PBEsol on rescaled r²SCAN geometries run on Cu (Fm-3m, No. 225), vacancy-trapped bromine, vacancies in equilibrium, under 1 bar of Br2, if no compound forms (remark: not checked against measurements) finished: base-10 logarithm of the solid solubility of bromine at 100 °C in atoms per matrix atom = -31.1, base-10 logarithm of the solid solubility of bromine at 400 °C in atoms per matrix atom = -19.0, base-10 logarithm of the solid solubility of bromine at 800 °C in atoms per matrix atom = -13.4
RPBE on rescaled r²SCAN geometries run on NZr (Fm-3m, No. 225), Br in an interstitial position (Br_{i}), Br takes a site of N and pushes that atom out, under 1 bar of Br2, if no compound forms (remark: not checked against measurements; the small cell strains the interstitial, raising its energy) finished: base-10 logarithm of the solid solubility of bromine at 100 °C in atoms per matrix atom = -126.3, base-10 logarithm of the solid solubility of bromine at 400 °C in atoms per matrix atom = -72.1, base-10 logarithm of the solid solubility of bromine at 800 °C in atoms per matrix atom = -46.9
r²SCAN on rescaled RPBE geometries run on Co (Fm-3m, No. 225), Br in an interstitial position (Br_{i}), ferromagnetic, under 1 bar of Br2, if no compound forms (remark: not checked against measurements; the small cell strains the interstitial, raising its energy; this functional tends to overestimate metals' moments) finished: base-10 logarithm of the solid solubility of bromine at 100 °C in atoms per matrix atom = -100.1, base-10 logarithm of the solid solubility of bromine at 400 °C in atoms per matrix atom = -57.3, base-10 logarithm of the solid solubility of bromine at 800 °C in atoms per matrix atom = -37.4
r²SCAN+rVV10 on rescaled r²SCAN geometries run on RuSi (Pm-3m), interstitial Br, under 1 bar each of HBr and H2, if no compound forms (remark: not checked against measurements; the small cell strains the interstitial, raising its energy) finished: base-10 logarithm of the solid solubility of bromine at 100 °C in atoms per matrix atom = -159.2, base-10 logarithm of the solid solubility of bromine at 400 °C in atoms per matrix atom = -90.4, base-10 logarithm of the solid solubility of bromine at 800 °C in atoms per matrix atom = -58.2
r²SCAN run on IrSi (Pnma), interstitial Br, Br takes a site of Si and pushes that atom out, under 1 bar each of HBr and H2, if no compound forms (remark: not checked against measurements; the lowest interstitial has a host atom off its site, which may take a high barrier to reach; the small cell strains the interstitial, raising its energy) finished: base-10 logarithm of the solid solubility of bromine at 100 °C in atoms per matrix atom = -91.1, base-10 logarithm of the solid solubility of bromine at 400 °C in atoms per matrix atom = -52.6, base-10 logarithm of the solid solubility of bromine at 800 °C in atoms per matrix atom = -34.6
r²SCAN run on W (Pm-3n), Br trapped at a vacancy, the lowest of the inequivalent W sites, vacancies in equilibrium, under 1 bar each of HBr and H2, if no compound forms (remark: not checked against measurements) finished: base-10 logarithm of the solid solubility of bromine at 100 °C in atoms per matrix atom = -81.7, base-10 logarithm of the solid solubility of bromine at 400 °C in atoms per matrix atom = -47.4, base-10 logarithm of the solid solubility of bromine at 800 °C in atoms per matrix atom = -31.3
RPBE on rescaled r²SCAN geometries run on AlOs (Pm-3m, No. 221), Br in an interstitial position (Br_{i}), under 1 bar each of HBr and H2, if no compound forms (remark: not checked against measurements; the small cell strains the interstitial, raising its energy) finished: base-10 logarithm of the solid solubility of bromine at 100 °C in atoms per matrix atom = -123.2, base-10 logarithm of the solid solubility of bromine at 400 °C in atoms per matrix atom = -70.7, base-10 logarithm of the solid solubility of bromine at 800 °C in atoms per matrix atom = -46.3